First-principles data

At the DFT (r2SCAN) level, the yttrium gold phosphide Y<sub>2</sub>Au<sub>5</sub>P<sub>2</sub> [P4/mmm, no. 123] shows a heat of formation of -0.54 eV/atom.
According to r2SCAN+rVV10, the Sr-Au-Al compound Sr<sub>2</sub>AuAl [R3m, no. 160] (remark: doubtful: it includes the strain energy of another functional's geometry) has a heat of formation of -0.50 eV/atom.